Calculated properties

r2SCAN+rVV10 predicts that an isolated slab with 6 metal-atom layers built from bulk P21/c HfO2 in the (001) orientation ((2×1) surface supercell, unpassivated, 1 Ca_Hf + 1 V_O per 53 Å², dopants in the central layers) (remark: not checked against measurements) has a mean effective coordination number of Ca of 5.8, a mean bond length of Ca of 2.275 Å, a mean Bader charge of Ca of 1.57 e, a shortest distance from Ca to O vacancy of 2.01 Å and a mean change in the bond vectors far from the dopants of 0.04 Å.
r2SCAN+rVV10 predicts that a free-standing (001) film of 6 cation layers cut from monoclinic (P21/c) Hf0.5Zr0.5O2 (Hf and Zr in alternate planes, 2×1 cell, bare, doped with 1 Ca for Hf and 1 O vacancy per 53 Å² cell, dopants in the middle layers) (remark: not checked against measurements) has a mean effective coordination number of Ca of 5.6, a mean bond length of Ca of 2.265 Å, a mean Bader charge of Ca of 1.57 e, a shortest distance from Ca to O vacancy of 1.98 Å and a mean change in the bond vectors far from the dopants of 0.16 Å.